DFT results

Q: What does PBEsol + transition-state theory with r²SCAN vibrations give for HfSi (Pnma) (0.2 at.% excess Hf) (remark: the same calculation in r2SCAN missed its lab check on diffusion in compounds; a lower path may exist)?
A: The -d ln D/d(1/kBT) at 300 °C, D being the net-transport (not tracer) diffusivity of Hf along a is 3.53 eV, the log10 D_Hf (cm²/s) at 100 °C, ∥ a, net transport, not tracer is -50.9, the log10 D_Hf (cm²/s) at 300 °C, ∥ a, net transport, not tracer is -34.3 and the log10 D_Hf (cm²/s) at 400 °C, ∥ a, net transport, not tracer is -29.7.